neutral Si–N hydrolysis of Si(OH)$_3$-NHSi(NH$_2$)$_3$ (Si3N4 cluster model) in water, associative pathway in pure water, 3 extra explicit H2O by LC-ωPBE-D3(BJ)/SMD//B3LYP-D4 (remark: this method missed its lab check; ωB97M-V's Si-N barriers are far below those from measured etch rates) => Gibbs energy barrier at 25 °C (largest rise from the reactants or any minimum reached first) 71.6 kJ/mol, log10 of the Eyring rate per bond in s⁻¹ (25 °C, in pure water) 0.2
HfF$_4$(100) + 1 HfF$_4$ unit, reaction Hf* + 4 F* + 2 HI(g) → HfF2I2(g) + 2 HF(g) at the added Hf atom (originally bonded to 6 F), lateral cell area of 1.52 nm² by ωB97M-V//r2SCAN+rVV10 (remark: r2SCAN+rVV10 missed its lab check on which materials etch) => overall reaction energy per atom removed 2.82 eV
hydroxylated m-HfO$_2$($\bar{1}$11) with 2.3 terminal OH, 2.3 bridging OH and 2.3 H$_2$O per nm², Si atom (in C4H12NSi; bonded to 2 H and N, and to O of the surface) of the adsorbed product of the step O-H* + SiH2(NEt2)2 → O-SiH2(NEt2)* + HNEt2, coverage 0.76 × 10¹⁴ cm⁻² by PBEsol ΔSCF on r2SCAN+rVV10 geometries (remark: not checked against measurements; the product may have lower forms) => core-level Si 2p3/2 binding-energy shift (relative to Si bonded to 2 H and 2 N in gaseous SiH2(NEt2)2) -0.28 eV
splitting of surface-bound Ta(CH$_3$OH)(CH$_3$O)$_2$(NH$_2$) into surface-bound Ta(CH$_3$O)$_2$(NH$_2$) and CH$_3$OH on the nitrogen-terminated (10$\bar{1}$1) face of the epsilon phase of TaN by r2SCAN+rVV10//rev-vdW-DF2 (remark: the same calculation in rev-vdW-DF2 missed its lab check) => activation barrier from the adsorbed reactant 0.45 eV
Ru atom dissolved interstitially in amorphous As$_2$Se$_3$, for q = 0, averaged over cells with only the lowest-energy site of each counted by r²SCAN (remark: not checked against measurements; a learned potential made the glass; the guest binds to a flaw of the glass in some cells) => solution energy (against bulk Ru) -0.37 eV, solution energy (against a free Ru atom) -6.64 eV
Cu (Fm$\bar{3}$m), cleavage along a (100) plane doped with Zn at Cu sites, 3.92 Zn atoms/nm² (1 per 4 primitive surface cells), charge-neutral supercell, cleaved between atomic layers 1.79 Å apart by RPBE on rescaled r2SCAN geometries (remark: not checked against measurements) => relaxed work of separation (both faces together) 2.35 J/m²
single tungsten adatom on Ru(0001) whose surface layer is a quarter Ti by r2SCAN+rVV10 (remark: not checked against measurements; the added element's arrangement is assumed) => hopping diffusion barrier in the easiest direction 1.820 eV
fluorinated m-HfO$_2$($\bar{1}$11) with 18.3 F/nm², reaction Hf(tfac)3* + F* + Htfac(g) → Hf(tfac)4* + HF(g) (tfac = trifluoroacetylacetonate) at a top Hf atom (originally bonded to 6 F; already out on the surface, 6.3 Å from its lattice site), restructured surface, 1.31 nm² supercell by rev-vdW-DF2//r2SCAN+rVV10 (remark: not checked against measurements; a state may be metastable; crowded by its periodic images; includes a rearrangement of the surface; the surface has many rebuilt forms, and lower ones may exist; the surface is metastable, as it has a lower form) => reaction energy of the ligand's uptake 0.09 eV
HfSi$_2$ (Cmcm), isolated [001] nanowire with a diameter of 1.3 nm, made, 30 atoms per unit cell, composition Hf$_{10}$Si$_{20}$ by r²SCAN => density of states at the Fermi level 0.391 states/(eV atom)
amorphous In-Ga-Zn-O (In:Ga:Zn = 3:2:1), Ga atom (bonded to 4 O at 1.88 to 1.90 Å), pristine, quenched model 5 by r2SCAN with semicore states (remark: such values missed their lab check; a learned potential made the glass) => quadrupole coupling C_Q of ⁷¹Ga 13.8 MHz
SiH$_3$Cl* → SiH$_3$* + Cl* on Ni/Si-terminated NiSi(111) with 1.9 acac per nm², 1.54 nm² cell, acac: acetylacetonate by RPBE//rev-vdW-DF2 (remark: not checked against measurements) => reaction energy (each species adsorbed separately) -0.97 eV
amorphous Si3N4 with 4.3 NH2 and 4.3 NH per nm², C atom (in C6H18HfN3; bonded to 3 H and N; one of 6 alike) of the adsorbed product of the step N-H* + Hf(NMe2)4 → N-Hf(NMe2)3* + HNMe2, coverage 0.86 per nm² by HSE06 ΔSCF on r2SCAN+rVV10 geometries (remark: not checked against measurements; one small patch, and a learned potential made the glass; the surface is metastable, as it has a lower form; the product may have lower forms) => core-level C 1s binding-energy shift (relative to C bonded to 3 H and N in gaseous Hf(NMe2)4, a mean over 8 such atoms) -1.01 eV